Computed values

| Compound | Case | Method | Remark | Δφ (electrostatic potential in vacuum, above minus below) [mV] |
|---|---|---|---|---|
| a bilayer of GaSe-type Ga2SSe (S-Ga-Ga-Se from the bottom) on HfS2 midway between AbC AbbA and AbC BccB stacking | sites lettered from the bottom, anions in capitals, strained to a common lattice | HSE06-D3(BJ) on r2SCAN+rVV10 geometries | not checked against measurements | 216.2 |